First-principles data

crystal  space group  case  method  remark  result
NbW3  Immm, no. 71  under 8 GPa  HSE  -  lowest zone-center optical phonon frequency (negative if imaginary) 165.0 cm^-1
perovskite potassium magnesium fluoride  Pm-3m, no. 221  +2.25% shear, axes [001] and [110]  r²SCAN  -  mean NN distance 2.145 Å; shortest Mg–neighbor distance in the first coordination shell 1.985 Å; maximum distance from Mg to its first-shell neighbors 1.985 Å
LaAgCuIn3  P-6m2, no. 187  -  GGA-PBEsol  without LO-TO splitting  highest optical phonon frequency at Γ 214 cm^-1
Ba2ScO3Cl  P4/nmm, no. 129  -  GGA-PBEsol  -  direction-averaged hole mass mh (harmonic mean) 2.416 m₀; isotropic shear modulus μ (Hill approximation) 38.84 GPa; polycrystalline Young's modulus (Hill) 98.97 GPa; stiffness matrix element C11 141.8 GPa; stiffness matrix element C12 66.55 GPa